crystal & symmetry & theory & superconducting temperature at other mu star (0.10) [K] & superconducting temperature at other mu star (0.16) [K] \\
\hline
LaY2Cu2Al7 & R-3m & DFT (r2SCAN) & 0.00 & 0.00 \\
Ca-Hg-Sn compound CaHgSn & P6$_{3}$mc & DFT (r2SCAN) & 0.00 & 0.00 \\
Ba-Pt-Ga compound BaPt$_{2}$Ga$_{4}$ & Immm & PBEsol + spin-orbit coupling & 0.26 & 0.00 \\
titanium phosphide (Ti$_{2}$P) & P$\bar{6}$2m & DFT (r2SCAN) & 8.5 & 4.2 \\
PtB & P-3m1 & DFT (r2SCAN) & 0.00 & 0.00 \\
A15 Nb$_{3}$Si & Pm$\bar{3}$n & DFT (r2SCAN) & 28 & 22 \\
alpha-ThSi2-type lanthanum disilicide & - & DFT (r2SCAN) & 3.1 & 1.0 \\
Nb-Au-In compound Nb$_{4}$AuIn & Cmmm & DFT (r2SCAN) & 1.4 & 0.29 \\